DFT results

crystal, space group, case, observed, theory, IP [eV]
Ga₄AlP₃Sb₂, "Cm, no. 8", "(010) surface, 4.0 Å film", -, DFT (LDA), 5.45
ramsdellite TiO₂, -, "(100) surface, 14.1 Å film", TiO2 (phase not stated): ionisation energy = 7.3 eV, DFT-r2SCAN, 8.34
LaVO₄, "I4₁/a, no. 88", "(001) surface, 14.8 Å film", -, DFT (LDA), 7.11
BaSnS₃, "Pnma, no. 62", "(001) surface, 7.3 Å film", -, r2SCAN+D3(BJ), 4.75
Li₂BaGeO₄, "I4̄2m, no. 121", "(100) surface, 8.1 Å film", -, HISS+SOC, 7.59
SrPdTe, "P6̄m2, no. 187", "(112̄0) surface, 6.9 Å film", -, DFT-HSE06, 4.31
ordered HgSe₀.₄Te₀.₆, "I4̄m2, no. 119", "(100) surface, 6.8 Å film", -, PBEsol+D3(BJ), 4.91
Ca₂AuO₂Br, "R3̄m, no. 166", "(112̄0) surface, 5.7 Å film", -, MGGAC, 4.45